First-principles data

With PBEsol, we obtain for C substituting for N in Zr2VPdN (P4/mmm) (1 in 6) (remark: doubtful) a density of states within about 0.4 eV of the Fermi level of 0.728 states/eV per atom, a spin polarisation near the Fermi level of -4.84 %, a net spin moment of the cell of 1.794 μB and a largest spin moment on one atom of 0.796 μB.

With mBEEF, we obtain for the (010) surface of FrHPo (Amm2) (9.4 Å film) (remark: doubtful: it includes the strain energy of another functional's geometry) a surface energy of 0.2 J/m².

With HSE06, we obtain for a (100) slab of Ag<sub>2</sub>SnTe<sub>3</sub> (#36) (20.2 Å film) a mean distance to the nearest neighbour of 2.753 Å, a distance between the film's outermost nuclei of 18.45 Å and a shortest distance between two atoms of 2.713 Å.

With HSE12s, we obtain for Zr<sub>3</sub>NbS<sub>8</sub> (#166) a theoretical band gap of 0.0 eV.

With LDA, we obtain for Hf<sub>2</sub>WAl<sub>2</sub>Ga (#12) a theoretical band gap of 0.0 eV.

With HSE06, we obtain for the (110) surface of HfTiMoCo (F-43m) (6.6 Å film) a theoretical band gap of 0.0 eV.

Calculations on FeMn2Pd2Ni3 (P2/m) with PBEsol+DMFT (remark: not the ground state) yield a theoretical band gap of 0.0 eV.

Calculations on K substituting for Rb in CsRbAgSb (P21/m) (1 in 8) with r2SCAN yield a lattice constant a of 6.674 Å, a lattice constant b of 6.624 Å, a lattice constant c of 7.539 Å, a mean distance from the doped site to its 15 nearest neighbours of 4.143 Å and a change in volume per atom of -0.683 %.

Calculations on La<sub>2</sub>Y<sub>3</sub>SbO<sub>8</sub>I<sub>2</sub> (#107) with PBEsol yield a volume of 18 Å³ per atom.

With optB88-vdW, we obtain for Hf<sub>4</sub>IrZn<sub>3</sub> (#47) a density of states within about 0.4 eV of the Fermi level of 0.549 states/eV per atom.

Calculations on substitutional manganese on the nickel site (next to 4 Fe and 8 Ni) in FePtPdNi<sub>5</sub> (#123) (1 in 20) with PBEsol yield a substitution energy of 0.1 eV.

With HSE06+D3(BJ), we obtain for a sheet of ZrV<sub>2</sub>Te<sub>6</sub> (#12) (2 layers) (remark: doubtful: the cells may differ in a second way, such as a distortion that only some of them made, so their differences needn't come from the stated change) a density of states within about 0.2 eV of the Fermi level of 0.295 states/eV per atom, a spin polarisation near the Fermi level of 35.01 % and a largest spin moment on one atom of 1.950 μB.

Calculations on Ga2Al3As5 (Cm) with r2SCAN yield a hole mass (harmonic mean over directions) of 0.212 m_e.

With HSE06, we obtain for LaSm<sub>3</sub>N<sub>4</sub> (#221) a volume of 17 Å³ per atom.

With r2SCAN, we obtain for Ni<sub>5</sub>AuCu<sub>2</sub>In<sub>4</sub> (#156) a lattice constant a of 4.269 Å and a lattice constant c of 11.09 Å.

With r2SCAN, we obtain for a neutral missing aluminum atom (4-fold site) in La<sub>2</sub>Zn<sub>5</sub>Al<sub>3</sub> (#115) (40-atom cell, from the pure elements) a formation energy of 1.4 eV.

With r2SCAN, we obtain for a (110) slab of Nb<sub>5</sub>Mo<sub>4</sub>Co (#123) (6.8 Å film) a work function of 4.7 eV.

With r2SCAN+D4, we obtain for CuAg<sub>3</sub>Al<sub>4</sub>O<sub>8</sub> (#166) a mean electronic relative permittivity of 5.283 and a long-wavelength refractive index (mean over directions) of 2.298.

With LDA, we obtain for a (100) slab of WCoNi<sub>2</sub> (#139) (7.0 Å film) a work function of 5.2 eV.

With r2SCAN, we obtain for Pd substituting for Pt (10-fold site) in MoPt2Si3 (Pmc21) (1 in 8) a lattice constant a of 3.475 Å, a lattice constant b of 9.215 Å, a lattice constant c of 5.505 Å, a mean distance from the doped site to its 10 nearest neighbours of 2.670 Å and a change in volume per atom of -0.165 %.

With optB88-vdW, we obtain for a neutral sulfur-on-tellurium antisite defect (site 2 of 3) in ordered NbWS<sub>2.5</sub>Te<sub>1.5</sub> (#156) (36-atom cell, from the pure elements) (remark: doubtful: it includes the strain energy of another functional's geometry) a formation energy of -1.9 eV.

Calculations on a (100) slab of Ni<sub>5</sub>Zn<sub>2</sub>As (#139) (9.0 Å film) with HSE06 yield a theoretical band gap of 0.0 eV.

Calculations on the (100) surface of ScAl2Si (I-4m2) (3.9 Å film) with r2SCAN yield a mean distance to the nearest neighbour of 2.709 Å, a distance between the film's outermost nuclei of 2.366 Å and a shortest distance between two atoms of 2.638 Å.

Calculations on Cu substituting for Zn in Sr4Zn (I4/mmm) (1 in 5) with HISS yield a density of states within about 0.4 eV of the Fermi level of 0.906 states/eV per atom.

Calculations on Ba<sub>2</sub>UMnS<sub>5</sub>O (#107) with optB88-vdW+U (remark: doubtful: it includes the strain energy of another functional's geometry) yield an energy of mixing from Ba2UMnO6 and Ba2UMnS6 in the Fm-3m structure of -17.31 meV/atom.

Calculations on neutral interstitial copper in B27 YCu (32-atom cell) with r2SCAN+rVV10 yield a density of states within about 0.4 eV of the Fermi level of 0.690 states/eV per atom.

With PBEsol, we obtain for substitutional gold on the selenium site (site 2 of 2) in 2H ε-GaSe (1 in 16) (remark: doubtful: it includes the strain energy of another functional's geometry) a substitution energy of 2.4 eV.

Calculations on K<sub>4</sub>Mg<sub>4</sub>As<sub>2</sub>BiSb (#107) with optB86b-vdW yield a mean electron effective mass of 0.12 electron masses.

Calculations on Cd substituting for Cu in La4CuZn (P4/mmm) (1 in 4) with optB88-vdW (remark: doubtful: it includes the strain energy of another functional's geometry) yield a substitution energy of -0.5 eV.

Calculations on a neutral Ga vacancy (site 1 of 2) in MgGa3 (I4/mmm) (36-atom cell) with PBEsol yield a density of states within about 0.4 eV of the Fermi level of 0.383 states/eV per atom.

Calculations on a (001) slab of scheelite-type LiBiF<sub>4</sub> (8.4 Å film) with HSE06 yield an electron affinity of 2.8 eV.

Calculations on Ni3Ag3Sn2 (R-3m) with HSE06 yield a density of states within about 0.2 eV of the Fermi level of 0.302 states/eV per atom.